CuPt-ordered InAs0.5Sb0.5, 6 GPa
functional: rMS-RPBEl
density of states within about 0.2 eV of the Fermi level: 0.023 states/eV per atom

HfSn2Te6 (C2/m), -1.5% uniaxial strain along [001], other dimensions held
functional: rev-vdW-DF2
remark: doubtful
density of states within about 0.2 eV of the Fermi level: 0.639 states/eV per atom

barium erbium cobalt oxide BaEr2CoO5 (Immm, no. 71)
functional: DFT-PBEsol
density of states within about 0.2 eV of the Fermi level: 1.163 states/eV per atom
spin polarisation near the Fermi level: -93.20 %
largest spin moment on one atom: 2.754 μB

Ba-Ni compound Ba4Ni (Fdd2, no. 43), biaxial ε∥ = +2%, (001) plane
functional: GAM
density of states within about 0.2 eV of the Fermi level: 0.947 states/eV per atom
energy relative to the unstrained cell: 2.638 meV/atom
mean in-plane stress, positive in tension: 0.477 GPa

NbSn2S6 (C2/m)
functional: r²SCAN+D3(BJ)
density of states within about 0.2 eV of the Fermi level: 0.203 states/eV per atom

ordered InP0.25Sb0.75 (R3m, no. 160)
functional: DFT-PBEsol
density of states within about 0.2 eV of the Fermi level: 0.052 states/eV per atom

Y-Au-Al compound YAu5Al2 (I4/mmm, no. 139)
functional: SG4
density of states within about 0.2 eV of the Fermi level: 0.401 states/eV per atom

niobium cobalt germanide NbCo4Ge3 (I4/mmm, no. 139)
functional: rMS-RPBEl
density of states within about 0.2 eV of the Fermi level: 0.560 states/eV per atom
spin polarisation near the Fermi level: 21.03 %
largest spin moment on one atom: 0.737 μB